Computed values

1. C2Hf2Si2TiZr in #6, superlattice with 1/1 periodicity: PBEsol+DMFT maximum dynamically screened moment of a d shell in the paramagnetic state 0.076 μ_B, maximum equal-time d-shell moment 1.570 μ_B, mass enhancement m*/m 1.045
2. B19 TiAu in Pmma: PBEsol+DMFT maximum dynamically screened moment of a d shell in the paramagnetic state 0.511 μ_B, maximum equal-time d-shell moment 1.726 μ_B, mass enhancement m*/m 1.537
3. A15 Cr3Pt in #223: PBEsol+DMFT maximum dynamically screened moment of a d shell in the paramagnetic state 0.569 μ_B, maximum equal-time d-shell moment 2.119 μ_B, mass enhancement m*/m 1.584
4. As2BaNiW in #119: PBEsol+DMFT maximum dynamically screened moment of a d shell in the paramagnetic state 0.046 μ_B, maximum equal-time d-shell moment 0.983 μ_B, mass enhancement m*/m 1.053
5. Zr8Rh2FeNi in P4212, 2 + 2 superlattice: PBEsol+DMFT maximum dynamically screened moment of a d shell in the paramagnetic state 0.324 μ_B, maximum equal-time d-shell moment 1.800 μ_B, mass enhancement m*/m 1.071
6. Re4TaTi in #216: PBEsol+DMFT maximum dynamically screened moment of a d shell in the paramagnetic state 0.205 μ_B, maximum equal-time d-shell moment 1.606 μ_B, mass enhancement m*/m 1.058
7. Cs2NiRhS4 in #10, superlattice with 3/3 periodicity: PBEsol+DMFT maximum dynamically screened moment of a d shell in the paramagnetic state 0.747 μ_B, maximum equal-time d-shell moment 1.219 μ_B
8. TiIrRhZn in F-43m: PBEsol+DMFT maximum dynamically screened moment of a d shell in the paramagnetic state 0.008 μ_B, maximum equal-time d-shell moment 1.537 μ_B, mass enhancement m*/m 1.088